Computed values

GLLB-SC run on SrLi2SiTe4 [I-42m], +1.6% biaxial strain in the (001) plane finished: calculated electronic band gap = 1.56 eV
MACE-MPA-0 (machine-learned potential) run on ScTiRuFe [F-43m] finished: lowest optical-branch frequency at the BZ center (negative for an imaginary mode) = 176.2 cm-1
PBEsol run on MgZn4S3Se2 [R3m] (remark: without LO-TO splitting) finished: highest Γ-point phonon frequency = 379 cm-1
PBE0 run on Al4SeS5 [P1] finished: bulk elastic modulus = 32 GPa
r2SCANh run on Sr2CaBN3 [P4/mmm] finished: calculated electronic band gap = 1.79 eV
PBEsol run on MgCdZn2S4 [I-4] finished: conduction-band effective mass = 0.18 m_e
r²SCAN run on KNaTiF6 [P312], +3% biaxial strain in the (10-10) plane finished: V/N = 16.9 Å³/atom
vdW-DF3-opt2 run on TaRu2 [P-6m2] finished: density of states N(E) averaged over approximately EF ± 0.2 eV = 1.063 states/eV per atom
PBEsol run on Li4BaN2 [I41/amd] finished: lowest optical-branch frequency at the BZ center (negative for an imaginary mode) = 51.39 cm-1
PET-MAD-S 1.6 (machine-learned potential) run on ScPt2Ga [I4/mmm] finished: V/N = 15.9 Å³/atom
r²SCAN run on Mg3VRh4 [R-3m] finished: V/N = 14.3 Å³/atom
r2SCAN+D3(BJ) run on TiPt2S3Se3 [P3m1], -3% biaxial strain in the (0001) plane finished: density of states N(E) averaged over approximately EF ± 0.2 eV = 0.073 states/eV per atom, strain energy per atom = 21.07 meV atom⁻¹, ⟨σ∥⟩ (tension positive) = -5.451 GPa
PBEsol run on HfSn2GeO8 [C2/m] finished: formation energy per atom = -2.20 eV/atom
vdW-DF-cx run on Ca2MgNi2 [Immm] finished: formation energy per atom = -0.15 eV/atom
PET-MAD-S 1.6 (machine-learned potential) run on BaMgAlSn2 [I-4m2], +1.5% shear strain between [001] and [100] (remark: without LO-TO splitting) finished: highest Γ-point phonon frequency = 240 cm-1
MGGAC run on TiPtNiZn [I-4m2], -1.5% uniaxial strain along [100] finished: calculated electronic band gap = 0.00 eV
r²SCAN run on FrBe2BO3F2 [R32], +1% biaxial strain in the (0001) plane finished: lattice constant a = 4.508 Å, length of lattice vector c = 21.78 Å, D_calc = 4.390 g/cm^3, ⟨dNN⟩ = 1.631 Å, d_min(Fr–first shell) = 3.035 Å, longest Fr–neighbour distance in the first coordination sphere = 3.035 Å
r2SCAN0 run on thortveitite-type In2Ge2O7 [C2/m], +1.5% biaxial strain in the (001) plane finished: calculated min. direct gap = 4.866 eV [experimental value: unstrained In2Ge2O7 (C2/m): band gap 4.43 eV]
PBEsol run on Ga3AlSb3As [Cm] finished: V/N = 27.1 Å³/atom
r²SCAN run on KTaO3 [Cmmm] finished: energy per atom referenced to the Pm-3m structure = 39.51 meV atom⁻¹
BEEF-vdW run on Zr2Pd3Ag [P4mm] finished: density of states N(E) averaged over approximately EF ± 0.2 eV = 0.400 states/eV per atom
SOGGA11 run on ScHfIr2 [Fm-3m] finished: V/N = 17.4 Å³/atom
r2SCAN+D3(BJ)-ATM+SOC run on Ca4BiTe2Br [I4/mmm], at 0.5 GPa finished: V/N = 31.2 Å³/atom
PBEsol+DMFT run on HfTi4S3Se7 [P3m1] finished: largest screened d-shell local moment in the paramagnetic phase = 0.056 μ_B, largest instantaneous d-electron local moment = 1.468 μ_B, effective mass enhancement = 1.085
HSE06 run on HfZrNiS4 [Cm], +2% biaxial strain in the (001) plane finished: calculated electronic band gap = 0.98 eV
r2SCAN+rVV10 run on InAuNiSn [P3m1], +1.5% biaxial strain in the (11-20) plane, other dimensions held (remark: doubtful) finished: strain energy per atom = 6.551 meV atom⁻¹
HSE06 run on Pd2In3 [P-3m1], -2.4% biaxial strain in the (0001) plane finished: density of states N(E) averaged over approximately EF ± 0.2 eV = 0.237 states/eV per atom
LDA run on Al2BP2As [I-4m2] finished: formation energy per atom = -0.25 eV/atom
HISS run on PdCuSb2 [P-3m1], on the lattice of PdAuSb2 finished: density of states N(E) averaged over approximately EF ± 0.2 eV = 0.319 states/eV per atom, mean magnitude of the group velocity on the Fermi surface = 8.349 10⁵ m/s
SevenNet-l3i5 (machine-learned potential) run on CuHg2ScSe4 [I-4] finished: bulk elastic modulus = 45 GPa
CAM-B3LYP run on CdHg5S2Se4 [P1] finished: calculated min. direct gap = 2.467 eV
r²SCAN run on MgMn2NAs [Cmcm] (remark: doubtful: a missing or small moment may come from starting with too little spin, or none) finished: V/N = 12.1 Å³/atom